Simulation summary

* ordered Hf₀.₅Zr₀.₅O₂ (Pc, monoclinic), carbon–strontium complex (C_O–Sr_Hf), polar orthorhombic phase, Hf and Zr in alternate (001) planes, charge +1, spin 1/2, on the O site with 2 Hf and 2 Zr at a mean 2.19 Å, about C1 symmetry, nucleus: Zr with 6 O at 2.03 to 2.31 Å and 1 C at 2.28 Å, 2.28 Å from the atom with the most spin: PBEsol on HSE06 geometries (remark: this charge is never the stable one; the isotropic part lacks core polarization) axial ⁹¹Zr hyperfine coupling b (A∥ = a + 2b) -11.9 MHz
* m-zirconium dioxide, tantalum at the zirconium position (Ta_Zr), charge 0, spin 1/2, about C1 symmetry, nucleus: Zr with 7 O at 2.05 to 2.28 Å, 3.44 Å from the atom with the most spin: r2SCAN on HSE06 geometries (remark: hardly checked against measurements for such a metal; the isotropic part lacks core polarization; in a test radical the isotropic part was over 25% off the all-electron value) axial ⁹¹Zr hyperfine coupling b (A∥ = a + 2b) 0.64 MHz